Simulation summary

Task: estimate the PET-OMAD-S (machine-learned potential) result for ordered Sc0.5Al0.5N in #160 (+1% (0001) biaxial strain).
Answer: strain-induced change in total energy 2.453 meV/atom and average in-plane normal stress (+ tensile, − compressive) 3.104 GPa

Q: What does r²SCAN give for Pb3SnS4 in C2/m (-0.75% biaxial strain in the (001) plane)?
A: The strain-induced change in total energy is 1.035 meV/atom and the average in-plane normal stress (+ tensile, − compressive) is -0.851 GPa.